Calculated properties

hexagonal LiBaSb [P6_3/mmc, #194], neutral Li vacancy, cell size N_atoms = 24
functional: HSE06
theoretical widest gap near the Fermi level: 1.152 eV
theoretical gap between filled and empty levels: 0.000 eV

monoclinic Ga2Ti2O7 [P2_1/c, #14]
functional: SOGGA11-X
theoretical widest gap near the Fermi level: 7.269 eV
theoretical gap between filled and empty levels: 7.269 eV